Within PET-OMAD-S+D3(BJ) (machine-learned potential), In3Se2S (Cm) is found to have a volume per atom of 26.4 Å^3/atom.
Within PBE+U, Sr4IrCrO8 (Cmmm) is found to have a volume per atom of 14.0 Å^3/atom.
LuNiGa4 (Cmcm) was studied in DFT-PBE, where its volume per atom equals 16.9 Å^3/atom.
VTa2NbC4 (Pmm2) (uniaxially strained by -0.75% along [100]) was studied in DFT-r2SCAN, where its volume per atom equals 10.7 Å^3/atom.
LiMn3Fe2O8 (R3m) (at 1.5 GPa) was studied in DFT-PBEsol, where its volume per atom equals 9.4 Å^3/atom.
Within DFT-PBE, Mg2AsCl (P3m1) (biaxially strained by +1.2% in the (0001) plane) is found to have a volume per atom of 24.0 Å^3/atom.
WAs2 (P63/mmc) was studied in MACE-MPA-0 (machine-learned potential), where its volume per atom equals 18.9 Å^3/atom.
Within DFT-PBEsol, Cd5HgSe3Te3 (Cm) is found to have a volume per atom of 31.3 Å^3/atom.
PtPdSi2 (Pmc21) (+2% biaxial strain in the (001) plane) was studied in PET-OMat-S (machine-learned potential), where its volume per atom equals 15.5 Å^3/atom.
Within SevenNet-0 (machine-learned potential), BaSrHf2O6 (P4/mmm) (+1% biaxial strain in the (100) plane) is found to have a volume per atom of 14.7 Å^3/atom.
MgZrRuIn (P4mm) (uniaxially strained by +1.5% along [110]) was studied in DFT-PBEsol, where its volume per atom equals 18.8 Å^3/atom.
Within DFT-PBE, TaNb3C4 (Pmm2) is found to have a volume per atom of 13.2 Å^3/atom.